Simulation summary

1. monoclinic Hf0.25Zr0.75O2 (P21/c) alloyed with Si at 3.12% of the metal sites, stress-free, Zr24Hf7SiO64 SQS supercell, one configuration: r²SCAN+rVV10 mean Bader charge of Si 3.29 e, mean Bader charge of Zr 2.68 e, mean Bader charge of Hf 2.73 e, mean Bader charge of O -1.36 e